First-principles data

compound & space group & system & method & remark & mean electron mass [electron masses] & lab value \\
\hline
VTaO$_{4}$ & R-3m, #166 & - & PBE & - & 0.80 & - \\
La$_{5}$YO$_{9}$ & P3m1, #156 & shear strain of +2.25% between the [0001] and [1-100] directions & PBE & doubtful & 1.92 & - \\
InGaS$_{2}$ & - & nanosheet, under an in-plane biaxial strain of +1% & RPBE & - & 0.23 & - \\
Al$_{5}$BN$_{6}$ & R3, #146 & biaxially strained by +1% in the (0001) plane & PBEsol & - & 0.34 & - \\
Al$_{5}$P$_{4}$As & I-4m2, #119 & - & WC & doubtful & 0.33 & - \\
CsPbI2Br perovskite & P4/mmm & - & r2SCAN & - & 0.19 & - \\
SnSi$_{2}$O$_{6}$ & C222, #21 & pressure: 2.5 GPa & r2SCAN & - & 0.62 & - \\
YLaSiGeO$_{7}$ & P1, #1 & biaxially strained by +3.6% in the (010) plane & r2SCAN & - & 0.51 & - \\
CdZnTe2 & P-4m2 & - & LDA & - & 0.04 & - \\
Ga$_{3}$Al$_{3}$As$_{5}$Sb & Cm, #8 & biaxially strained by +2% in the (001) plane & PBE & doubtful: the gap is so narrow that the bands may be inverted & 0.03 & - \\
MgGeO$_{2}$ & P4/nmm, #129 & - & r2SCAN & - & 0.45 & - \\
BaSrTi$_{2}$O$_{6}$ & P4/mmm, #123 & ε_[100] = -1.2%, uniaxial & PBEsol & - & 0.55 & - \\
Ge$_{2}$Bi$_{2}$Te$_{5}$ & R3m, #160 & biaxially strained by +0.75% in the (0001) plane & LDA & doubtful: the gap is so narrow that the bands may be inverted & 0.17 & - \\
W$_{3}$MoSe$_{12}$ & P4, #75 & - & PBEsol & - & 0.32 & - \\
Hf$_{2}$ZrS$_{6}$ & C2/m, #12 & - & GLLB-SC & doubtful & 0.65 & - \\
WO3 & P4/nmm & -1% biaxial strain in the (001) plane & PBEsol & doubtful & 0.24 & unstrained WO3 (P21/c): electron mass = 0.9 m_e (298 K, approximate value) \\
NaLaScNbO$_{6}$ & C2/m, #12 & - & PBEsol & doubtful & 0.81 & - \\
Ga$_{4}$PAs$_{3}$ & Amm2, #38 & biaxially strained by -3% in the (001) plane & PBEsol+SOC & - & 0.07 & GaP0.25As0.75 (alloy, F-43m): electron mass = 0.15 m_e (5.7e+18 carriers per cm³, 300 K, n-type, reflectivity and Faraday rotation) \\
In2Al3As5 & C2 & - & r2SCAN & - & 0.09 & - \\
CdBe$_{4}$SSe$_{4}$ & Imm2, #44 & - & PBEsol & doubtful & 0.40 & - \\
anatase TiO$_{2}$ & - & - & PBEsol & - & 0.56 & electron mass = 1 m_e (anatase, single crystal) \\
zircon-type LuVO$_{4}$ & I4$_{1}$/amd, #141 & - & r2SCAN & - & 1.17 & - \\
TiSnS4 & P-3m1 & +1.6% biaxial strain in the (0001) plane & TPSS & doubtful: the gap is so narrow that the bands may be inverted & 0.73 & - \\
Y$_{2}$AgCuCl$_{8}$ & P-4, #81 & - & PBEsol & - & 1.28 & - \\
MgPbO$_{2}$ & P4mm, #99 & - & MS2 & - & 0.31 & - \\
Li$_{2}$TaNbO$_{6}$ & R3, #146 & - & PW91 & doubtful & 1.32 & - \\
GaInO$_{3}$ & R32, #155 & +1.5% [0001] uniaxial strain, lateral dimensions fixed & r2SCAN & - & 0.20 & - \\
LiCuCl$_{2}$ & R-3m, #166 & pressure: 3 GPa & r²SCAN+D3(BJ) & - & 0.41 & - \\
HfSnPt$_{2}$S$_{8}$ & C2/m, #12 & with the lattice vectors of TiSnPt$_{2}$S$_{8}$ & PBE & - & 0.37 & - \\
Ge$_{6}$SSe$_{2}$Te$_{3}$ & C2, #5 & - & PBE & doubtful: the gap is so narrow that the bands may be inverted & 0.16 & - \\
Cs2SnI6 & Fm-3m & - & TPSS & - & 0.28 & - \\
B$_{2}$PN & - & nanosheet, -0.8% uniaxial strain along the shortest lattice vector & PBE & doubtful: the differences between the cells may be largely numerical noise or rounding & 0.56 & - \\